Formula	Symmetry	System	Method	Remark	Result
Ba6Se3TeS2	C2/m	-	GGA-PBEsol	-	V/N 35 Å^3/atom
BaCu2InSn	I-4m2	-	r²SCAN+SOC	-	formation energy from the elements -0.3 eV/atom
Ti6ZnGa	Pm-3	-	HSEsol	-	lowest optical-branch frequency at the BZ center (negative for an imaginary mode) 153.6 cm^-1
Na2Hf3ZrN6	Cm, #8	-	GGA-PBEsol	doubtful	directional harmonic mean hole mass ⟨1/mh*⟩⁻¹ 0.453 m0
HfZrCo2Zn	Imm2, #44	+2.25% uniaxial strain along [010]	MACE-MPA-0 (machine-learned potential)	-	V/N 16 Å^3/atom
Ge2In2Te5	P-3m1, #164	-	SOGGA	-	computed VBM–CBM gap 0.0 eV
MgHg3ZnTe5	R3m	-	r²SCAN	doubtful: the gap is so narrow that the bands may be crossed or inverted	computed Eg^dir 0.122 eV
pyrite-type SiN2	-	-	DD-r²SCANH	-	computed VBM–CBM gap 7.3 eV
WF5	C2/c, #15	-	optB88-vdW	-	V/N 13 Å^3/atom
Ga7P3Bi2Sb2	R3m	-	PET-OMat-S (machine-learned potential)	-	elastic modulus C44 24.61 GPa; Voigt-Reuss-Hill Poisson ratio ν_VRH 0.270; polycrystalline longitudinal elastic wave velocity vl 3.932 km s⁻¹; aggregate shear-wave velocity VS 2.209 km s⁻¹; Debye temperature from elastic constants 244.2 K
ZrSnNi4	F-43m, #216	at 2.5 GPa	HSE12s	-	DOS near EF (about ±0.2 eV) 0.811 states/eV per atom
CaMg2As2O8	P-3, #147	-	HSE	without LO-TO splitting	highest phonon wavenumber at q = 0 (without LO–TO splitting) 1029 cm^-1